Task: estimate the PBE+U result for cubic TiSrO3.
Answer: computed band gap 2.21 eV
When it is measured, the band gap is 3.25 eV (perovskite, indirect).